Calculations on Al<sub>4</sub>GaIr<sub>5</sub> (P4/mmm) with GGA-PBEsol yield a theoretical band-gap energy of 0.00 eV.
With HSE, we obtain for Sn<sub>4</sub>Se<sub>3</sub>Te (R-3m) (under biaxial strain of +1.5% in the (0001) plane) a theoretical band-gap energy of 0.00 eV.
With HSE, we obtain for Zn2SnGe2O8 (C2/m) a theoretical band-gap energy of 3.72 eV.
When Ca2P2O7 (phase not stated) is measured, the optical gap is 8.3 eV. With HSE, we obtain for Ca<sub>2</sub>P<sub>2</sub>O<sub>7</sub> (C2/m) a theoretical band-gap energy of 7.19 eV.